compound, system, theory, remark, result
Si(100)-(2×1):F with one F per dimer atom, "etch step (*Si)2(*SiF)Si• + CH3Cl(g) → (*Si)2(*SiF)SiCl + CH3(g) (the dangling bond taking Cl from CH3Cl), simulation cell of 1.18 nm²", HSE06-D3(BJ)//r2SCAN+rVV10, this method missed its lab check on barriers; semilocal DFT tends to lower or remove radicals' barriers, "activation energy from the adsorbed state 0.45 eV; saddle-point energy relative to the separated-reactant asymptote 0.07 eV; reverse barrier height measured from the adsorbed product state 0.57 eV; overall energy barrier (largest increase from any state to a subsequent one, including desorption) 0.45 eV"
a-SiO2 with a surface OH coverage of 4.1 per nm², "reaction phenol → OPh* + H* (by O-H scission, opening one of the surface's Si-O bonds), A = 1.45 nm² per cell", optB88-vdW//r2SCAN+rVV10, r2SCAN+rVV10 missed its lab check on barriers; a lower path may exist; one patch of a glass that a learned potential made; the adsorbed and transition states count from slightly different forms of the surface; the slab has a lower form, activation barrier from the adsorbed state 1.71 eV